{"compound": "CF3 adsorbed at the bare (110) facet of NiAl", "system": "molecularly adsorbed at 1.08 per nm²", "method": "r2SCAN+rVV10", "remark": "at best metastable, as a reacted form is lower in r2SCAN+rVV10", "distortion energy of the surface on adsorption [eV]": 0.12, "adsorbate deformation energy [eV]": 0.32, "interaction energy between the deformed adsorbate and the deformed surface [eV]": -1.93, "dispersion component of the adsorption energy from the nonlocal correlation functional [eV]": -0.18, "ΔE_ZPE on adsorption [eV]": 0.01, "maximum harmonic frequency of the adsorbate [cm⁻¹]": 1080}
{"compound": "dimerized Si0.5Ge0.5(100) with OH at the Si end and H at the Ge end of each dimer, on alternating sides of the row", "system": "etch step (*Ge)2(*GeH)Si(OH) + HBr(g) → (*Ge)2(*GeH)SiBr + H2O(g) (HBr replacing OH), attack on the 1.66 Å bond of the Si with pre-reaction bonds to O (1.66 Å) and Ge (2.39, 2.39, 2.46 Å), in a cell of 1.22 nm²", "method": "RPBE//r2SCAN+rVV10", "remark": "not checked against measurements; one random arrangement of the alloy", "ΔE_ads prior to reaction (< 0 when bound) [eV]": -0.09, "overall reaction energy (isolated reactants to isolated products) [eV]": -0.28, "ΔE (separated reactants → adsorbed products) [eV]": -0.22, "desorption energy E_des of the volatile product [eV]": -0.06}
{"compound": "pristine Co(0001)", "system": "ordered monolayer of the sulfonic acid C8H18O3S (R-SO3H → RSO3* + ½ H2, R = octyl), 3.81 molecules per square nanometre, with 1 in the computational cell", "method": "rev-vdW-DF2", "remark": "not checked against measurements; uncertain by about 0.2 μB", "FM slab spin moment difference, coated minus uncoated [μB per molecule]": 0.1}
{"compound": "C", "space_group": "#227", "system": "point defect Br_i, in the lowest-energy configuration along its migration path", "method": "DFT-HSE06", "remark": "the same calculation in r2SCAN missed its lab check", "lowest diagonal component of the elastic dipole tensor in its principal axes, for charge state +1 and a Fermi level at the valence band edge (positive if it swells the crystal) [eV]": 45.9, "second-largest principal value of the elastic dipole tensor P_ij at q = +1 with the Fermi level at the valence band edge (positive sign for expansion) [eV]": 50.1, "elastic dipole tensor, max. principal value (q = +1, E_F at VBM, > 0 for expansion) [eV]": 101.6}
{"compound": "Cl/Si(001)-(2×1) surface", "system": "reaction AsH3(g) + Cl* → AsH2* + HCl(g) (exchange with a surface group; the two bonds swap partners) at a surface Si atom, lateral cell size 2.36 nm²", "method": "RPBE//r2SCAN+rVV10", "remark": "not checked against measurements", "ΔE_ads of the pre-reaction complex (negative when bound) [eV]": 0.09, "overall reaction energy ΔE (isolated reactants → isolated products) [eV]": 0.44, "energy of the adsorbed products relative to the separated reactants, prior to desorption [eV]": 1.42}
{"compound": "CeF5(OH)³⁻ ion in water solution", "system": "octahedral, spin multiplicity 2", "method": "B3LYP-D4/C-PCM with no outer waters", "O–H bond length of the H with the most positive partial charge [Å]": 0.967, "zero-point energy [kJ/mol]": 39.4, "CN(Ce)": 6}
{"compound": "amorphous HfO2 with a surface OH density of 6.7 nm⁻²", "system": "C atom (in C8H25N4Zr; bonded to 3 H and N; one of 8 alike) of reacted Zr(NMe2)4 (turned into C8H25N4Zr (with H from the slab, on Hf and O)), adsorbed at an areal density of 0.84/nm²", "method": "PBEsol ΔSCF on r2SCAN+rVV10 geometries", "remark": "not checked against measurements; one small patch, and a learned potential made the glass; other products may be lower", "C 1s BE shift vs. C bonded to 3 H and N in TDMAZ vapor [eV]": -0.45}
{"compound": "GaN", "system": "point defect Ta_i, μ_i = μ_i(pure element) for every species", "method": "DFT-HSE06", "remark": "a lower state may be missing; the guest may have taken a host atom's site; a hybrid suits this metal reservoir poorly; not checked against measurements", "formation energy (E_F = E_g/2) [eV]": 6.15, "preferred defect charge q with the electron chemical potential at mid-gap [e]": 3, "defect formation energy ΔH_D,q (q = +3, E_F = E_V) [eV]": 1.33, "defect formation energy ΔH_D,q (q = +2, E_F = E_V) [eV]": 3.60}
{"compound": "Ti(CH3C(CH2)CH3)Br3 adsorbed on Al-terminated γ-TiAl(110)", "method": "optB88-vdW//rev-vdW-DF2", "remark": "the same calculation in rev-vdW-DF2 missed its lab check; some starts fell apart, so it may be short-lived", "formation energy relative to Ti(s), HBr(g), CH4(g) and H2(g) [eV]": -3.01}
{"compound": "reaction SiF* + H* → HF* + Si* on Rh(211)", "method": "rev-vdW-DF2", "remark": "this method missed its lab check", "activation energy relative to the separately adsorbed reactants [eV]": 1.89}
{"compound": "neutral S atom interacting with a neutral Ca atom in vacuum", "system": "lowest-lying state found, classical elastic scattering, repulsive part of the interaction, vs. relative kinetic energy", "method": "scalar-relativistic MP2", "remark": "not checked against measurements; less sure, as one determinant describes the pair poorly", "diffusion cross section at 100 eV [Å²]": 3.39, "diffusion cross section at 300 eV [Å²]": 1.97, "diffusion cross section at 1000 eV [Å²]": 0.866, "diffusion cross section at 3000 eV [Å²]": 0.376}
{"compound": "CuAu-I ordered In0.5Ga0.5As", "system": "point defect Y_Ga, In and Ga in alternate (001) planes (the real alloy is mostly random), charge 0, atom: As with 1 Ga at 2.44 Å, 2 In at 2.61 Å and 1 Y at 2.75 Å, 2.7 Å from the defect", "method": "HSE06 ΔSCF on r2SCAN geometries", "remark": "such values missed their lab check; one k-point can split like atoms by about 0.3 eV", "As 3d core-electron binding energy shift (ΔCEBE) relative to the pristine lattice [eV]": -0.35}